1. barium ruthenium zinc phosphide Ba2Ru3ZnP4 (space group P4/nmm, tetragonal), (0 0 1)-oriented surface: r2SCAN+rVV10 work function φ 4.61 eV
2. Li2Lu2Cu2P3 (space group R-3m), (0001) surface: r²SCAN work function φ 1.55 eV